Li₂MgSiS₂Te₂ [C2, no. 5] by r2SCAN → bulk modulus B 37 GPa
Fe₂Al [P3̄m1, no. 164] by HSE06 → bulk modulus B 137 GPa
ReO3-type titanium(III) fluoride by SOGGA → bulk modulus B 112 GPa
CrAu₃ [I4/mmm, no. 139] by r2SCAN → bulk modulus B 142 GPa
InSb [R-3m] by BEEF-vdW → bulk modulus B 41 GPa [expt.: InSb (zincblende, F-43m): bulk modulus = 47 GPa]
Ir5Pd [P4/mmm] by PET-OMat-S (machine-learned potential) → bulk modulus B 293 GPa
ordered InSe₀.₅S₀.₅ [P2/m, no. 10] by PBEsol → bulk modulus B 34 GPa
MgCdHgS₃ [C222₁, no. 20] by PET-MAD-S 1.6+D3(BJ) (machine-learned potential) → bulk modulus B 59 GPa
Nb8Ru3Zn [P4/mmm] by PBEsol → bulk modulus B 214 GPa
HfZr₅N₅ [C2/m, no. 12] by PET-OMAD-S (machine-learned potential) → bulk modulus B 213 GPa
Hf₃Nb₃Pt₂ [Pmm2, no. 25] by PBEsol → bulk modulus B 191 GPa
GdO₂ [C2/m, no. 12] by r2SCAN → bulk modulus B 150 GPa
Hf₃NbCN₃ [Amm2, no. 38] by HSE06 → bulk modulus B 281 GPa
In₂B₂P₃Sb [R3m, no. 160] by PET-MAD-S 1.6 (machine-learned potential) → bulk modulus B 82 GPa
Nb₂MoAu₂ [I4/mmm, no. 139] by r2SCAN → bulk modulus B 204 GPa
NbW₄Cr₅ [P4/mmm, no. 123] by PBEsol → bulk modulus B 284 GPa